Simulation summary

Q: What does r2SCAN+rVV10 give for the (11-20) surface of NiAgCu5 (R3m) (6.5 Å film) (remark: doubtful: it includes the strain energy of another functional's geometry)?
A: The specific surface energy is 1.85 J m⁻².